Simulation summary

Calculations on Pd4TiV [C2/m] with optPBE-vdW (remark: doubtful: it includes the strain energy of another functional's geometry) yield a mixing energy relative to VPd2 and TiPd2 in the Immm structure of 11.63 meV/atom.